Simulation summary

Crystal & Functional & Remark & Ideal work of separation (W_sep) [J/m^2] \\
\hline
hexagonal WN(0001)/rhombohedral LiCoO2(0001) & r²SCAN+rVV10 & this method failed a lab check: work of separation & 1.78 \\